DFT results

TiNbN2 (P-6m2) | DFT (PBE) (remark: doubtful: it includes the strain energy of another functional's geometry) | energy of formation -1.22 eV/atom
HfZrSi2O8 (I-4m2), neutral Zr-on-Hf antisite, 48-atom cell | HSE06@PBE | calculated widest gap near the Fermi level 6.957 eV | calculated gap between filled and empty levels 6.957 eV
K3ClI2 (P-3m1), Te substituting for I, 1 in 8 | r2SCAN meta-GGA (remark: doubtful) | largest spin moment on one atom 0.651 μB
Ga5Al2Sb7 (Imm2), indium atom occupying a gallium lattice site (InGa) (site 1 of 3), substituted fraction x = 1/10 | HSE06@PBE | calculated widest gap near the Fermi level 0.903 eV | calculated gap between filled and empty levels 0.903 eV
PbSnTe2 (P4/mmm), (110) surface, 12.7 Å film | HSE06 hybrid DFT | calculated band gap 1.09 eV
Ti2Ga (P63/mmc), (11-20) surface, 9.0 Å film | DFT (PBEsol) | mean distance to the nearest neighbour 2.625 Å | distance between the film's outermost nuclei 6.869 Å | shortest distance between two atoms 2.571 Å
GeSi4C (P3m1), arsenic atom occupying a germanium lattice site (AsGe), substituted fraction x = 1/4 | DFT-LDA | density of states within about 0.4 eV of the Fermi level 0.156 states/eV per atom
TlPF6 (R-3m), lead atom occupying a thallium lattice site (PbTl), substituted fraction x = 1/4 | rev-vdW-DF2 (remark: doubtful: it includes the strain energy of another functional's geometry) | substitution energy 2.27 eV
NaCl, (110) face, thickness t = 6.0 Å | r2SCAN meta-GGA | ionization energy 6.40 eV; vs measured: NaCl (Fm-3m): ionisation energy = 8.54 eV (photoelectric threshold)
SnGeSTe (R3m), (11-20) face, thickness t = 4.2 Å | DFT-LDA | electron affinity 4.07 eV
GaAlNAs (P3m1) | DFT-LDA | density of states within about 0.2 eV of the Fermi level 0.096 states/eV per atom
ordered W0.75Mo0.25O3 (P4), tantalum atom occupying a tungsten lattice site (TaW) (site 3 of 3), substituted fraction x = 1/6 | vdW-DF-cx (remark: doubtful: it includes the strain energy of another functional's geometry) | substitution energy -0.55 eV